At the PBEsol level, Ni₄SiPd₃ (Pm) (↑↓↑↓ spin stacking of (010) planes) (remark: doubtful) shows a largest spin moment on one atom of 0.000 μB and a spin polarisation near the Fermi level of -30.59 %.
According to rSCAN, CaMnN2 (P63/mmc) (spins alternating (10-10) planes) has a largest spin moment on one atom of 2.893 μB.
In the lab, Fe2Te3O9 (phase not stated) shows an ordered moment of 4.6 μB (for Fe, helical structure, plane normal along c, neutron diffraction). According to r2SCAN, Fe₂Te₃O₉ (P6₃/m) has a largest spin moment on one atom of 4.130 μB.
Measurements on PbFe0.5Nb0.5O3 (alloy, rhombohedral perovskite, R3) find an ordered moment of 0.8 μB (polycrystal, for Fe, 77 K, neutron diffraction). According to r2SCAN, the lead iron niobium oxide Pb₂FeNbO₆ (Pmm2) (FM state) has a largest spin moment on one atom of 4.003 μB.
According to HSE06, the manganese chloride MnCl₂ (C2/m) (strained +2.25% in shear between [100] and [010]) has a largest spin moment on one atom of 4.551 μB.
At the PBEsol level, the magnesium cobalt fluoride Mg₃CoF₈ (Cmmm) ((100) in-plane biaxial strain of +2%, no out-of-plane cell relaxation) shows a largest spin moment on one atom of 2.689 μB and a mean in-plane stress, positive in tension of 4.975 GPa.
According to PBE0, M'-type DyTaO₄ has a largest spin moment on one atom of 4.910 μB.
According to PBE+U, the yttrium vanadium iron oxide YV₃Fe₄O₁₂ (C2/m) has a largest spin moment on one atom of 4.270 μB.
At the rSCAN level, a sheet of GeCrTe₃ (under an in-plane biaxial strain of +1.6%) shows a largest spin moment on one atom of 3.258 μB.
According to TPSS, KYCu2O4 (Amm2) (remark: doubtful) has a largest spin moment on one atom of 0.248 μB.
At the r2SCAN level, Ruddlesden–Popper Sr₃V₂O₇ shows a largest spin moment on one atom of 0.910 μB.
At the PBE+U level, EuMn₂CSi (Cmcm) shows a largest spin moment on one atom of 6.600 μB.